DFT results

- Ba2MgSeO6 (space group Fm-3m, no. 225): PET-OMat-S (machine-learned potential) lowest optical phonon at the zone centre (negative if imaginary) 130.1 cm⁻¹
- barium iron bismuth oxide (Ba3FeBi2O9) (space group P-3m1, no. 164), pressurized to 6 GPa: PET-OMat-S (machine-learned potential) volume 14.8 Å³/atom
- Ti-Ni-Cu-Al compound TiNiCuAl (space group F-43m, no. 216), (001) plane strained biaxially by -0.5%: LDA density of states within about 0.2 eV of the Fermi level 0.517 states/eV per atom, mean Fermi velocity 3.135 10⁵ m/s
- Hg2Zn4S3Se3 (space group P3m1, no. 156), uniaxial strain ε = -1% along [0001]: PBEsol (remark: without LO-TO splitting) highest zone-center phonon 331 cm-1